At the r²SCAN+rVV10 level, a CuDyBaTe₃(0 1 1) slab (Cmcm) (outermost layer Cu, subsurface Te) shows a surface energy γ of 0.52 J m⁻².
At the DFT (r2SCAN) level, an InZnGd(10-12) slab (P6₃/mmc) (outermost layer ZnIn, subsurface 2 Gd) shows a surface energy γ of 1.00 J m⁻².
At the r²SCAN+rVV10 level, a Mo₃KTe₃(11-20) slab (P6₃/m) (outermost layer Te, subsurface Te and Mo) shows a surface energy γ of 0.34 J m⁻².
At the DFT (r2SCAN) level, the (114) surface of Y3Zn4Si4 (Immm) (ending in Si over Si and Zn) shows a surface energy γ of 1.12 J m⁻².
At the DFT (r2SCAN) level, a BaIn₂P₄O₁₄(0 1 0) slab (C2/c) (outermost layer half a layer of O, subsurface half a layer of Ba, 2 P, half a layer of O and 2 O) shows a surface energy γ of 0.71 J m⁻².
At the DFT (r2SCAN) level, an InPd₂Sc₂(1 0 0) slab (P4/mbm) (outermost layer half a layer of In, subsurface Pd) shows a surface energy γ of 1.46 J m⁻².
At the DFT (r2SCAN) level, a ZrHfO₄(0 1 0) slab (Cmmm) (outermost layer O, subsurface HfZrO₂) shows a surface energy γ of 1.16 J m⁻².
According to r²SCAN+U, a MnCaTeO₆(0001) slab (P312) (outermost layer half a layer of Ca, subsurface 3 O) has a surface energy γ of 1.02 J m⁻².
According to r²SCAN+U+rVV10, the (001) surface of TiOCl (Pmmn) (ending in Cl over Ti) has a surface energy γ of 0.12 J m⁻².
At the DFT (r2SCAN) level, a La₂O₂Se(01-11) slab (P-3m1) (outermost layer O, subsurface La) shows a surface energy γ of 0.56 J m⁻².
At the r²SCAN+rVV10 level, a SnTiO₃(1 1 1) slab (P2₁/m) (outermost layer Sn (out of SnO), subsurface O, O, O (out of SnO) and Ti) shows a surface energy γ of 0.79 J m⁻².
According to DFT (r2SCAN), a CsCl-type RhY(1 0 0) slab (outermost layer half a layer of Rh, subsurface Y) has a surface energy γ of 1.67 J m⁻².
At the r²SCAN+rVV10 level, a Ca₃PI₃(1 1 0) slab (I4₁32) (outermost layer half a layer of Ca₂I₄, subsurface PI₃) shows a surface energy γ of 0.41 J m⁻².
At the r²SCAN+rVV10 level, an AlScSr₂Se₅(1 0 0) slab (Cmc2₁) (outermost layer half a layer of AlScSr2Se5, subsurface AlScSr2Se5) shows a surface energy γ of 0.89 J m⁻².
According to DFT (r2SCAN), the (001) surface of SrRhGa (P4/nmm) (ending in Sr over Ga) has a surface energy γ of 0.28 J m⁻².
At the DFT (r2SCAN) level, a Ba₄MgC₄N₈F₂(0 1 0) slab (P2₁/c) (outermost layer half a layer of N, subsurface 2 Ba) shows a surface energy γ of 0.67 J m⁻².